Calculated properties

Within DFT (r2SCAN), Hf4Zr3Ti3CuRh (space group R3m) (remark: doubtful: the cell and its end members may not have kept one structure) is found to have an enthalpy of mixing ΔH_mix from the R-3m end members Hf4Zr3Ti3Rh2 and Hf4Zr3Ti3Cu2 of -4.838 meV/atom.